Compound; Space group; Method; Cell volume per atom [Å³ per atom]
Sc3PdCu; P4/nmm, #129; r²SCAN; 19